Calculated properties

According to optB86b-vdW, Zr2MoRh (space group Fm-3m) (remark: doubtful) has a density of states N(E) averaged over approximately E_F ± 0.4 eV of 0.869 states/eV per atom.

At the r²SCAN level, a phosphorus substitutional on oxygen (PO) (next to 1 Cu) in Ba2CuO3 (space group Immm) (1 in 15) shows a density of states N(E) averaged over approximately E_F ± 0.4 eV of 0.218 states/eV per atom.

According to rev-vdW-DF2, a manganese substitutional on tungsten (MnW) (14-fold site) in TaW7 (space group Pm-3) (1.79% Mn) (remark: doubtful) has a density of states N(E) averaged over approximately E_F ± 0.4 eV of 0.507 states/eV per atom.

According to HSE, Cd substituting for Au in Nb6RhAu (space group Pm-3) (1 in 4) has a density of states N(E) averaged over approximately E_F ± 0.4 eV of 0.737 states/eV per atom.